Computed values

Formula	Space group	System	Method	Remark	Result
clean (100) surface of TiN	-	Sn atom (bonded to 4 Cl) of intact adsorbed SnCl4, coverage 0.86 per nm²	r2SCAN on r2SCAN+rVV10 geometries	-	Bader charge of Sn (ground state) 1.26 e; Bader charge of Sn (with the core hole, counting its charge) 1.21 e; adsorbate's gain of Bader electrons with the core hole (which overstates the charge transfer) 0.87
tungsten carbide (WC)	P-6m2	Sn substituting for W	r2SCAN	-	Bader charge of Sn 1.41 e; magnetic moment of Sn 0 μB; relaxation volume 5.0 Å³; shortest Sn-C distance 2.33 Å; shortest Sn-W distance 2.84 Å
one Sn atom on a free-standing 1H-MoSe2 sheet with an O impurity on one Se site of the upper surface	-	where it lands from above	r2SCAN+rVV10	-	Bader charge of Sn 0.55 e; Hirshfeld moment of Sn 1.00 μB; net spin moment 2 μB; shortest Sn-O distance 2.19 Å
β-Ga2O3	C2/m	Sn on Ga's site next to Zn on Ga's site, charge 0, on the Ga site with 6 O at 1.94 to 2.07 Å, atom: Sn with 6 O at 1.99 to 2.12 Å, part of the defect	r2SCAN	-	Bader charge of Sn (ground state) 2.56 e
NbC	Fm-3m	Sn migration by the interstitial mechanism	r2SCAN	-	Bader charge of Sn (in the lowest state) -0.16 e; magnetic moment of Sn (in the lowest state) 0 μB; relaxation volume (in the lowest state) 28.9 Å³; shortest Sn-C distance (in the lowest state) 2.10 Å; shortest Sn-Nb distance (in the lowest state) 2.56 Å
germanium (Ge)	-	substitutional As dopant complexed with a substitutional Sn dopant, at the measured lattice, charge +1, atom: Sn with 3 Ge at 2.58 to 2.59 Å and 1 As at 2.63 Å, part of the defect	r2SCAN	-	Bader charge of Sn (ground state) 0.43 e
TiRu	Pm-3m	vacancy-mediated migration of Sn, on Ru's site, paired with a vacancy of Ru	r2SCAN	a structure wasn't relaxed in its final electronic state	Bader charge of Sn (at the transition state) -0.84 e; magnetic moment of Sn (at the transition state) 0 μB; relaxation volume (at the transition state) 9.4 Å³; shortest Sn-Ti distance (at the transition state) 2.75 Å; shortest Sn-Ru distance (at the transition state) 2.99 Å